First-principles data

According to rVV10, a nanosheet of HfSe3 (hafnium triselenide) (P21/m, monoclinic) (2 ML) has a cleavage energy of 0.41 J/m².

At the HSE06+D3 level, a nanosheet of AlCl3 (aluminium chloride) (R-3, rhombohedral) (3 ML) shows a cleavage energy of 0.15 J/m².